* reaction Rh(acac)(CO)2* + O* → Rh(CH3C(O)CHC(CH2)O)(CO)2* + OH* on Rh(211), acac: acetylacetonate: RPBE//rev-vdW-DF2 (remark: this method puts whole depositions too far uphill) reaction energy (each species adsorbed separately) -0.11 eV
* mono-H-terminated Si(111), one H per top-layer Si, etch step F2(g) → F (on a further H) + F (on a further Si), with the surface's Si-H parted, which frees HF (the first reaction of F2 near the Si-Si back bond of (*Si)SiF3; once the site has reacted with 2 HF), 1.15 nm² cell: r2SCAN+rVV10 (remark: not checked against measurements) reaction energy (from the separated reactants to the product) -6.90 eV
* formation of SiH₃(NH₂) and SiF(OH)(NHSiH₃)₂ from SiF(NHSiH₃)₃ and H₂O in aqueous solution, undissociated molecules at 1 mol/L in pure water, no explicit solvent: ωB97M-V/C-PCM//B3LYP-D4 (remark: checked against only a few measurements) Gibbs energy of reaction at 25 °C -39.2 kJ/mol
* gas-phase dissociative ionization e⁻ + MoCl2(OEt) → MoCl(OEt) + Cl⁺ + 2 e⁻: ωB97M-V//ωB97X-D3(BJ) (remark: not checked against measurements) thermochemical threshold energy at 0 K 17.23 eV
* antipolar Pbca phase of ZrO₂ with In and Ta substituted on 12.5% and 12.5% of the cation sites, respectively, stress-free, one quasi-random Zr24In4Ta4O64 cell: r2SCAN+rVV10 effective coordination number of O 3.4, mean bond length of O 2.134 Å
* α-cristobalite SiO2(101) with 4.9 NH2 per nm², gain peak (mostly the antisymmetric N-H stretch of NH2 bonded to Si; the higher in wavenumber of 2 such) in the infrared difference spectrum (after less before, reacting groups only, field normal to the surface, 20 cm-1 line width) of the step N-H* + HfCl4 → N-HfCl3* + HCl, 1.6 nm² cell: r2SCAN+rVV10 (remark: such values missed their lab check in r2SCAN+rVV10; one of several forms of this termination; the product may have lower forms) harmonic wavenumber 3591 cm-1
* W(110) with adsorbed WO₃: detailed balance with unit sticking on RPBE//rev-vdW-DF2 (remark: the same calculation in rev-vdW-DF2 missed its lab check on binding energies) log10 of the desorption rate constant in s⁻¹ (200 °C) -33.4, log10 of the desorption rate constant in s⁻¹ (300 °C) -24.6, log10 of the desorption rate constant in s⁻¹ (400 °C) -18.4
* MIM capacitor with TiN(001) electrodes, amorphous HfO₂ and amorphous SiO₂ dielectrics and 1.7 added O per nm², N atom (bonded to 1 Al at 2.02 Å, 4 Ti at 2.14 to 2.23 Å and 1 Hf at 2.33 Å; bonded to the added Al; in the electrode's outer plane against the amorphous HfO2) at Al on Ti's site (in the electrode's outer plane against the amorphous HfO2) in a stack: r2SCAN ΔSCF (remark: atoms' shifts narrowly missed their lab check; one small model of the interface) core-level N 1s binding-energy shift (relative to the same atom without the defect) -0.22 eV
* hydrolysis of the B–F bond in [B(OH)₂F–F]⁻ by H2O in aqueous solution, 3 further explicit waters, in pure water, dissociative path: ωB97M-V/SMD//B3LYP-D4 (remark: this method missed its lab check) Gibbs energy of the reactant complex relative to the separated reactants (25 °C) 12.2 kJ/mol, Gibbs energy of the first transition state relative to the separated reactants (B-F breaks, 25 °C) 57.2 kJ/mol, Gibbs energy of the intermediate relative to the separated reactants (with the bond broken and nothing in its place, 25 °C) 26.8 kJ/mol, Gibbs energy of the second transition state relative to the separated reactants (B-O forms, 25 °C) 58.0 kJ/mol, Gibbs energy of the product complex relative to the separated reactants (25 °C) 35.4 kJ/mol
* gas-phase reaction Mo(CO)5(CNMe) → Mo(CO)5 + CNMe, CNMe: methyl isocyanide: PBE0-D3(BJ) Mo-C distance to the leaving ligand in the reactant 2.111 Å, total Wiberg-Mayer bond order to the leaving ligand 0.64, relaxed force constant of the bond that breaks 174 N/m, Bader charge on the leaving ligand in the reactant -0.06 e, electronic dissociation energy to unrelaxed fragments 203 kJ/mol
* SiI₃CH₂CHCH₂* on the Ni-terminated δ-Ni₂Si(100) surface (axes b < a < c): detailed balance with unit sticking on r2SCAN+rVV10//rev-vdW-DF2 (remark: the same calculation in rev-vdW-DF2 missed its lab check on binding energies; some starts fell apart, so it may be short-lived) log10 of the desorption rate constant in s⁻¹ (200 °C) -8.3, log10 of the desorption rate constant in s⁻¹ (300 °C) -3.5, log10 of the desorption rate constant in s⁻¹ (400 °C) -0.1
* CH₃CHCH₃(a) → CH₃CCH₃(a) + H(a) on TiN(100)-N/Ti: harmonic transition-state theory on r2SCAN+rVV10//rev-vdW-DF2 (remark: the same calculation in rev-vdW-DF2 missed its lab check on barriers) log10 of the forward rate constant in s⁻¹ (200 °C) -4.9, log10 of the forward rate constant in s⁻¹ (300 °C) -1.7, log10 of the forward rate constant in s⁻¹ (400 °C) 0.6, log10 of the backward rate constant in s⁻¹ (300 °C, per site at unit coverages) 11.0
* H₂ molecule at an interstitial site in amorphous InGaZnO with an In:Ga:Zn ratio of 1:2:1: HSE06 (relaxed in HSE06) (remark: a learned potential made the glass; not checked against measurements) standard deviation over sites beside voids of the lowest single-hop barrier (charge 0, from H2 to one H on metal and a hydroxyl) 0.22 eV, standard deviation over sites beside voids of the lowest single-hop barrier (charge 0, H2 moves to another place) 0.44 eV
* iPrOH adsorbed on amorphous Al2O3 with 7.2 OH per nm², coverage 0.90 per nm², intact: r2SCAN+rVV10 (remark: not checked against measurements; one small patch, and a learned potential made the glass; the surface is metastable, as it has a lower form) adsorption energy (negative if bound) -1.24 eV
* net ALD reaction MoOCl₃(g) + 3/2 H₂(g) → Mo(s) + 3 HCl(g) + 1/2 O₂(g): ωB97M-V with measured sublimation enthalpies (remark: this method missed its lab check) reaction enthalpy at 298 K 1.56 eV
* gallium nitride GaN, pair made of a P dopant on a N site and a native Ga interstitial, charge +1, atom: Ga with 2 N at 1.90 to 2.18 Å, 4 Ga at 2.24 to 2.62 Å and 1 P at 2.32 Å, part of the defect: HSE06 ΔSCF on r2SCAN geometries (remark: such values missed their lab check, which had only other elements) core-level Ga 2p binding-energy shift (relative to the perfect crystal) 0.46 eV
* gaseous ZrCpF2⁻, singlet, anion of: (cyclopentadienyl)difluorozirconium: ωB97X-D3(BJ) zero-point energy 2.347 eV
* gas-phase reaction ZnMe(OtBu) → ZnMe(OH) + Me2C=CH2: transition-state theory on ωB97M(2)//PBE0-D3(BJ) (remark: not checked against measurements) log10 of the high-pressure rate constant in s⁻¹ (200 °C) -14.4, log10 of the high-pressure rate constant in s⁻¹ (300 °C) -9.5, log10 of the high-pressure rate constant in s⁻¹ (400 °C) -6.0
* gas-phase reaction ZnMe(O2CH) → ZnHMe + CO2: r2SCAN-D4//PBE0-D3(BJ) (remark: not checked against measurements) activation enthalpy at 298 K (one step) 121.7 kJ/mol
* dissociative ionization channel e⁻ + Ir(OAc) → OAc⁺ + Ir + 2e⁻ (gas phase, rearranged cation): PBE0-D3(BJ)//ωB97X-D3(BJ) (remark: not checked against measurements; a ground state's spin is unsure) thermochemical threshold energy at 0 K 10.80 eV
* bare Ru(0001), reaction Hf(NMe2)4 → C8H23HfN4* + H* (by C-H scission; Hf(NMe2)4 = tetrakis(dimethylamido)hafnium) at a full inhibitor layer of 1,2,4-triazole (bound by triazole → C2H3N3*; 3.8 per nm²), 1.57 nm² cell, gas at 10 Pa: transition-state theory on optB88-vdW//r2SCAN+rVV10 (remark: not checked against measurements; with estimated vibrations) Arrhenius activation energy of the reaction from the adsorbed state (250 °C) 0.45 eV, log10 of the rate constant of the reaction from the adsorbed state in s⁻¹ (250 °C) 4.3, log10 of the reverse rate constant in s⁻¹ (250 °C) 10.9, log10 of the reaction probability per collision (250 °C) -5.9
* saddle point for Al(CH₃)₃ + Si(OH)(OSiH₃)₃ → Al(OSi(OSiH₃)₃)(CH₃)₂ + CH₄ on the gas-phase potential energy surface, singlet path; second reactant: a molecular model of a lone silanol; surface modeled: silica: ωB97X-D3(BJ) H-C distance (forming bond) 1.55 Å, H-C Mayer bond order (forming bond) 0.35
* In-substituted wurtzite Al₀.₆₇Sc₀.₃₃N (8.33% cation-site substitution), stress-free, one quasi-random Al28Sc16In4N48 cell: DFT (LDA) (remark: the same calculation in r2SCAN+rVV10 missed its lab check) optical permittivity perpendicular to c 5.54, optical permittivity along c 5.86
* gaseous TaMe3, name: trimethyltantalum: PBE0-D3(BJ)//ωB97X-D3(BJ) (remark: not checked against measurements; a ground state's spin is unsure) vertical ionization energy 6.31 eV, adiabatic ionization energy 6.06 eV, vertical electron affinity 0.11 eV, adiabatic electron affinity 0.24 eV, anion vertical detachment energy 0.41 eV